Calculated properties

Task: estimate the DFT-r2SCAN result for Sn4Ge6S2TeSe7 (space group Pm, no. 6) (remark: doubtful: it includes the strain energy of another functional's geometry).
Answer: alloy formation enthalpy from the R3m parent compounds Sn2Ge3SSe4 and Sn2Ge3STe4 3.321 meV atom⁻¹